DFT results

Compound & Space group & System & Functional & Remark & Result \\
\hline
hydroxylated bixbyite In2O3(111), with 3.4 bridging OH per nm², after replacing 1.1 OH per nm² by Cl & - & reaction OH(surface) + HCl(g) → Cl(surface) + H2O(g), 1.78 nm² cell & HSE06//r²SCAN+rVV10 & not checked against measurements & integral reaction energy at this coverage, averaged from zero coverage -1.03 eV; interval-averaged reaction energy (coverage from 0.6/nm² to the current coverage) -1.01 eV \\
amorphous In-Ga-Zn oxide (In:Ga:Zn = 4:1:1) & - & O atom (neighbours In at 2.13 Å (which has 5 O), In at 2.17 Å (6 O), In at 2.19 Å (5 O), In at 2.19 Å (6 O); 2.37 Å from the defect) at an O vacancy holding one H (charge +1; as H on metal; the missing O was bonded to 4 In; nearest metals In at 2.0 Å, In at 2.3 Å, In at 2.6 Å, In at 2.6 Å and In at 3.5 Å) & r²SCAN ΔSCF & not checked against measurements; a learned potential made the glass; without the cell's charged background, about 0.2 eV higher per unit of positive charge & O 1s core-level binding energy shift relative to the O average in the defect-free film 0.33 eV \\
amorphous Si3N4 with 4.3 NH2 and 4.3 NH per nm² & - & H2 adsorbed on a full inhibitor layer of acetic acid (bound by AcOH + NH2* → C2H3O2* + NH3; 4.3 per nm²), 1.16 nm² cell & r²SCAN+rVV10 & one patch of a glass that a learned potential made; the slab has a lower form & shortest hydrogen–carbon distance, from the molecule to the surface 2.80 angstrom; Bader net charge of the adsorbate 0.00 e \\
loss of a C atom from CH$_2$CC(C)CHCHC* to the Ni/Si-terminated NiSi(111) surface, leaving CH$_2$CCCHCHC* + C* & - & - & optB88-vdW//rev-vdW-DF2 & the same calculation in rev-vdW-DF2 missed its lab check & barrier height from the adsorbed reactant to the transition state 1.56 eV \\
O-covered Ir(111) (0.25 ML, fcc sites, 2×2) & - & Si atom (bonded to 3 N and H) of intact adsorbed SiH(NMe2)3, adsorbed at an areal density of 0.98/nm² & RPBE ΔSCF on r²SCAN+rVV10 geometries & not checked against measurements; at best metastable, as a reacted form is lower & core-level Si 2p3/2 binding-energy shift (relative to Si bonded to H and 3 N in gaseous SiH(NMe2)3, after adding the adsorbate-free surface's work function) 0.35 eV \\
cubic NiAl (nickel monoaluminide) & Pm-3m, no. 221 & freestanding 0.61 nm thick membrane with (110) surface orientation, made, 3 layers of atoms, upper face decorated with ordered nitrogen adatoms (8.6 nm⁻²), J ∥ [1-10], T = 300 K & DFT (r2SCAN) & not checked against measurements; the adsorbed layer is unstable against desorbing as molecules & ballistic conductance per width G/W at -0.2 eV relative to the Fermi level 2.88 G₀/nm; ballistic conductance per width G/W at -0.1 eV relative to the Fermi level 3.19 G₀/nm; ballistic conductance per width G/W at +0.1 eV relative to the Fermi level 3.80 G₀/nm; ballistic conductance per width G/W at +0.2 eV relative to the Fermi level 2.75 G₀/nm \\
organosilicate glass (SiCOH) with CH3/Si = 1 (Si$_{22}$C$_{22}$O$_{33}$H$_{66}$ model) & - & reaction Si-O + H2O → Si-OH + H-O of one molecule with one Si-O bond, at a typical Si–O–Si linkage of 148°, breaking bond 1.63 Å, target Si bonded to 3 O and 1 C, leaving O to 2 Si & PBE0-D3(BJ) on r²SCAN+rVV10 geometries & not checked against measurements; the glass is a bond-switching model & reactant complex energy with respect to the isolated molecule and the empty glass -0.22 eV \\
BuOH adsorbed on amorphous SiO2 with 4.1 Si-CH3 per nm² & - & associative (non-dissociative) adsorption at 0.69 nm⁻² & r²SCAN+rVV10 & not checked against measurements; one small patch, and a learned potential made the glass & adsorbate binding energy E$_b$ (more negative = stronger binding) -0.60 eV \\
dissociation of adsorbed CH$_3$C(O)CHC(CH$_2$)O into adsorbed CH$_2$C(O)CHC(CH$_2$)O and H on Rh(211) & - & - & r²SCAN+rVV10//rev-vdW-DF2 & the same calculation in rev-vdW-DF2 missed its lab check; the slab's lower magnetic state isn't used & barrier height from the adsorbed reactant to the transition state 0.48 eV \\
reaction between surface-bound SiCl and H that leaves HCl and Si adsorbed on an IrSi(011) surface terminated by silicon (Miller indices for b < a < c) & - & - & RPBE//rev-vdW-DF2 & not checked against measurements & surface reaction energy ΔE, each adsorbate in its own cell 1.19 eV \\
bare α-Al2O3(0001) & - & ordered monolayer of the thiol C12H10S (R-SH → RS* + H*, R = biphenyl-4-yl, H* on a surface anion), 5.11 molecules per nm², 2 per cell & rev-vdW-DF2 & - & average number of bonds between adsorbate and surface, N$_b$ 1 per molecule; average length of the bonds between the molecule's sulfur and surface aluminum 2.23 angstrom \\
a-InGaZnO$_4$ model prepared by cooling at 270 K/ps & - & O atom (bonded to 2 In and 2 Zn at 1.95 to 2.24 Å), defect-free, melt-quenched sample 5 & LAK on r²SCAN geometries & such values missed their lab check; a learned potential made the glass & ¹⁷O NMR quadrupolar coupling parameter C_Q -2.58 MHz \\
a free-standing (100) film of 8 cation layers cut from tetragonal (P42/nmc) Hf0.5Zr0.5O2 & - & indexed on a 3.6 × 3.6 × 5.2 Å cell, Hf and Zr in alternate planes, with 4 H2O taken up on each face per 37 Å² cell & r²SCAN+rVV10 & not checked against measurements & cation-plane spacing d(1–2), numbered from the outermost plane, mean of top and bottom 1.599 angstrom; cation-plane spacing d(2–3), numbered from the outermost plane, mean of top and bottom 1.925 angstrom; cation-plane spacing d(3–4), numbered from the outermost plane, mean of top and bottom 1.697 angstrom; cation-plane spacing d(4–5), numbered from the outermost plane, mean of top and bottom 1.882 angstrom \\
capture of a free electron by vapor-phase Ru(C$_2$H$_4$)(CO)$_2$ with dissociation to Ru(C$_2$H$_4$)(CO)⁻ + CO & - & - & CCSD(T)//ωB97X-D3(BJ) & not checked against measurements & 0 K thermochemical threshold energy 0.62 eV \\
TiN(111), with a full layer of NH in the places of the next N & - & reaction N-TiCl3* + NH3 → N-TiCl2(NH2)* + HCl (co-reactant's ligand exchange; following N-H* + TiCl4 → N-TiCl3* + HCl; the grafted Ti is bonded to one N and two NH of the surface), 0.93 nm² simulation cell & rev-vdW-DF2//r²SCAN+rVV10 & not checked against measurements & adsorption energy before reaction (negative if bound) -0.63 eV; ΔE$_{rxn}$ from the separated reactants to the separated products 1.05 eV; energy of the separated products relative to the separated reactants, at the best site found 0.93 eV; E$_{rxn}$ with the gaseous product still adsorbed, relative to the separated reactants 0.82 eV; product desorption energy 0.22 eV \\
gas-phase reaction Ti(NMe2)3(OMe) → Ti(NMe2)3 + OMe & - & - & ωB97M-V//PBE0-D3(BJ) & not checked against measurements; unsure, as CCSD(T) disagrees & bond dissociation enthalpy at 298 K 418.2 kJ/mol; Gibbs free energy change of the reaction at 298 K and 1 bar 374 kJ/mol; Gibbs free energy change of the reaction at 500 K and 1 bar 341 kJ/mol; Gibbs free energy change of the reaction at 700 K and 1 bar 308 kJ/mol \\
a free-standing (011) film of 8 cation layers cut from polar orthorhombic (Pca21) ZrO2 & - & polar axis c, with 1 × (NH2⁻ added on the positive face and H⁺ added on the negative face) per 38 Å² cell & r²SCAN+rVV10 & not checked against measurements & interlayer relaxation between cation layers 1 and 2 relative to the bulk (numbered from the positive polar surface) -22.9 %; interlayer relaxation between cation layers 2 and 3 relative to the bulk (numbered from the positive polar surface) 11.4 %; interlayer relaxation between cation layers 3 and 4 relative to the bulk (numbered from the positive polar surface) -3.4 %; interlayer relaxation between cation layers 4 and 5 relative to the bulk (numbered from the positive polar surface) 2.7 %; interlayer relaxation between cation layers 5 and 6 relative to the bulk (numbered from the positive polar surface) -2.5 %; interlayer relaxation between cation layers 6 and 7 relative to the bulk (numbered from the positive polar surface) 4.9 % \\
antipolar o-phase of HfO$_2$ with space group P 2_1/b 2_1/c 2_1/a (Pbca) & - & lattice-matched to the polar phase's (101) plane under +2% biaxial strain, in its own preferred orientation by energy & DFT (LDA) & not checked against measurements & relative energy with respect to the ferroelectric Pca2_1 film -11.5 meV per formula unit \\
CSL Σ3 asymmetric tilt grain boundary (55-7)/(-1-13), common axis [1-10], in fcc silver & - & - & DFT (r2SCAN) & may depend on the cell's size & shortest Ag–Ag interatomic distance 2.75 angstrom \\
adsorbed XeF$_2$ on clean RuAl(110) & - & coverage 1.00 per nm², reacted: split into Xe (on Ru), F (on Al) and F (on Al and Ru), 2 Xe-F bonds opened & vdW-DF2 & the same calculation in r2SCAN+rVV10 missed its lab check & reactive chemisorption energy, gas-phase reference (negative = exothermic) -6.15 eV \\
unsupported defect-free monolayer hexagonal BN carrying a single chlorine atom & - & - & RPBE-D3(0) on r²SCAN+rVV10 geometries & barely checked against measurements & E$_{bind}$ at the global-minimum site (free-atom reference, bound states positive) 0.62 eV; energy relative to ½ Cl2 (at its deepest site) 0.68 eV \\
Si dangling bond with two C back-bonds and one N back-bond near the nitridated SiO$_2$/4H-SiC(11-20) interface & - & 0.7 Å into the 4H-SiC from interface 2 & hybrid DFT (HSE06) & one site in one model; this method failed its lab check & fixed-geometry +1 → 0 level above the valence-band edge of 4H-SiC 2.38 eV; E$_{relax}$ after vertical transition (+1 → 0) 0.98 eV; fixed-geometry 0 → +1 level above the valence-band edge of 4H-SiC 0.42 eV; E$_{relax}$ after vertical transition (0 → +1) 0.99 eV; ΔQ between the relaxed geometries of charge states +1 and 0 1.9 amu^½ Å \\
Co/Si-terminated CoSi(100) with adsorbed CH$_3$NC(CH$_3$)NCH & - & - & rev-vdW-DF2 & this method missed its lab check & reaction energy to form it from the gases CH$_4$, NH$_3$ and H$_2$ 3.73 eV \\
thermal ALD of TiAl on Al-terminated γ-TiAl(110) from Ti(CH3CH(CH3)O)4, then Al(CH3)3 & - & doses: 10 Pa for 2 s then 100 Pa for 10 s, with 5 s purges & a mean-field microkinetic model on RPBE//rev-vdW-DF2 (worse than guessing on published processes) & this model missed its lab check; the model has no sink for the precursor's carbon, so any that stays limits growth; saturation is unsure, as dense layers rebuild the surface; the cycles deposit an excess of the co-reactant's metal, with solid C favoured; the co-reactant alone keeps depositing its own metal & net Al deposition per ALD cycle at 400 °C 5.6 atoms/nm²; net Ti deposition per ALD cycle at 400 °C 0.00 atoms/nm² \\